We ran r²SCAN on U3CS2 (P-3m1) and found that its energy given off on taking up solid Fe is 0.00 eV per atom and its mass that the first step takes up as Fe is 0.0 %.